Simulation summary

formula; symmetry; system; functional; remark; ω_max(Γ) [cm^-1]
GeTe2 (germanium ditelluride); P-3m1, No. 164; lattice fixed to that of PtTe2; DFT-r2SCAN; without LO-TO splitting; 180
rubidium magnesium cesium fluoride RbMgCsF4; I4mm, No. 107; -; SevenNet-l3i5 (machine-learned potential); without LO-TO splitting; 414
intermetallic Mg5PdZn; P4/mmm, No. 123; -; DFT-HSE06; without LO-TO splitting; 285
RuRh4Co5; P4/mmm; -; DFT-PBEsol; "doubtful: it relaxed to a cell whose proportions differ from the given one's by over 8%; without LO-TO splitting"; 224
Hg4S3Te; Amm2, No. 38; lattice fixed to that of Cd4S3Te; PET-MAD-S 1.6 (machine-learned potential); without LO-TO splitting; 275
LaZn2P2; I4/mmm; -; DFT-r2SCAN; without LO-TO splitting; 284
Cu2SiO3; Cmc21; -0.8% biaxial strain in the (100) plane; rVV10; without LO-TO splitting; 1112
Cu2ZnGeTe4; I-4, No. 82; biaxially strained by +1% in the (110) plane; DFT-r2SCAN; without LO-TO splitting; 211
scandium bismuth oxide ScBiO3; R-3, No. 148; -; DFT-PBEsol; without LO-TO splitting; 564
cesium potassium chloride CsK3Cl4; Cmmm, No. 65; biaxially strained by +4.5% in the (010) plane; DFT-r2SCAN; without LO-TO splitting; 169
scandium cobalt boride ScCo3B2; P6/mmm, No. 191; uniaxial strain ε = +2% along [11-20]; MACE-MPA-0 (machine-learned potential); without LO-TO splitting; 696
In5NP4; R3m, No. 160; -; DFT-r2SCAN; without LO-TO splitting; 507